Simulation summary

Si15C17 (Pm); DFT (r2SCAN); shear modulus G 208 GPa; elastic modulus (E) 480 GPa
tetragonal NbIrPt<sub>6</sub>B (P4/mcc); r²SCAN+rVV10; shear modulus G 45 GPa; elastic modulus (E) 127 GPa
orthorhombic Zn<sub>2</sub>NCl (Pna2<sub>1</sub>); r²SCAN+rVV10; shear modulus G 27 GPa; elastic modulus (E) 69 GPa
La3Al (I4/mmm); DFT-PBEsol; shear modulus G 23 GPa; elastic modulus (E) 58 GPa
monoclinic HgCd<sub>3</sub>TeS<sub>3</sub> (Cm); r²SCAN+rVV10; shear modulus G 15 GPa; elastic modulus (E) 40 GPa
orthorhombic SrCuO<sub>2</sub>; r²SCAN+U+rVV10; shear modulus G 49 GPa; elastic modulus (E) 127 GPa
hexagonal PrPt<sub>4</sub>B (P6/mmm); DFT (r2SCAN); shear modulus G 70 GPa; elastic modulus (E) 188 GPa
triclinic CaU<sub>2</sub>O<sub>2</sub>Cl<sub>10</sub> (P-1); r²SCAN+rVV10; shear modulus G 7 GPa; elastic modulus (E) 18 GPa
monoclinic AgAuSe (C2/m); DFT (r2SCAN); shear modulus G 9 GPa; elastic modulus (E) 26 GPa
tetragonal SrLaAlGeO<sub>6</sub> (P4/nmm); DFT (r2SCAN); shear modulus G 133 GPa; elastic modulus (E) 328 GPa
monoclinic Mo<sub>3</sub>Pt<sub>3</sub>C (C2/m); DFT (r2SCAN); shear modulus G 121 GPa; elastic modulus (E) 317 GPa
K3Fe2Co10As36 (P1); DFT (r2SCAN); shear modulus G 97 GPa; elastic modulus (E) 229 GPa